First-principles data

Q: What does r²SCAN+rVV10 give for neodymium oxyselenide (01-11) (P-3m1) deposited on indium antimonide (110) (F-43m)?
A: The interfacial work of separation is 0.320 J/m2, the closest atomic contact across the interface is 2.29 angstrom and the interfacial dipole shift is -0.830 eV.

Q: What does r²SCAN+rVV10 give for ruthenium diselenide (100) (Pa-3) deposited on calcium selenide (100) (Fm-3m)?
A: The interfacial work of separation is 0.870 J/m2, the closest atomic contact across the interface is 2.85 angstrom and the interfacial dipole shift is 1.16 eV.

Q: What does r²SCAN+rVV10 give for P63/mmc Ti2AlC(0001) on I-42d CuGaTe2(103) (remark: this method failed a lab check: work of separation)?
A: The interfacial work of separation is 2.99 J/m2.

Task: estimate the r²SCAN+rVV10 result for Cmcm ZrSi2(001) on C2/c SrGa4O7(100), fit 2 (remark: this method failed a lab check: work of separation).
Answer: interfacial work of separation 1.83 J/m2

Task: estimate the r²SCAN+rVV10 result for Nb₃B₄(001) (Immm) deposited on cesium lead chloride (110) (Pm-3m) (remark: this method failed a lab check: work of separation).
Answer: interfacial work of separation 1.72 J/m2

Q: What does r²SCAN+rVV10 give for Fm-3m YSe(100) on P63/mmc Al5C3N(0001) (remark: this method failed a lab check: work of separation)?
A: The interfacial work of separation is 0.675 J/m2.

Task: estimate the r²SCAN+rVV10 result for Rh(111) on ThO2(110) (fluorite structure) (remark: this method failed a lab check: a work of adhesion's change between two substrates).
Answer: interfacial work of separation 1.25 J/m2, work of adhesion (lesser of the work of separation and twice the metal surface energy) 1.25 J/m2 and Young–Dupré contact angle 122 °

Task: estimate the r²SCAN+rVV10 result for a rhodium(001) coating on zinc gallate (001) (remark: this method failed a lab check: a work of adhesion's change between two substrates).
Answer: interfacial work of separation 1.56 J/m2, work of adhesion (lesser of the work of separation and twice the metal surface energy) 1.56 J/m2 and Young–Dupré contact angle 120 °

Q: What does r²SCAN+rVV10 give for vanadium(100) (Im-3m) deposited on SrHg(100) (Pm-3m)?
A: The interfacial work of separation is 2.18 J/m2, the closest atomic contact across the interface is 2.63 angstrom and the Φ(V) − Φ(SrHg) is 0.0563 eV.

Task: estimate the r²SCAN+rVV10 result for Nb₃B₄(001) (Immm) deposited on hafnium diboride (10-11) (P6/mmm).
Answer: interfacial work of separation 3.92 J/m2, closest atomic contact across the interface 2.30 angstrom and Φ(Nb₃B₄) − Φ(HfB₂) -0.328 eV

Task: estimate the r²SCAN+rVV10 result for neodymium monoselenide (100) (Fm-3m) deposited on zinc telluride (100) (F-43m) (remark: this method failed a lab check: work of separation).
Answer: interfacial work of separation 0.961 J/m2

Task: estimate the r²SCAN+rVV10 result for a zinc(0001) coating on BaO-ended barium zirconate (001) (remark: this method failed a lab check: a work of adhesion's change between two substrates).
Answer: interfacial work of separation 0.800 J/m2, work of adhesion (lesser of the work of separation and twice the metal surface energy) 0.796 J/m2 and Young–Dupré contact angle 67.7 °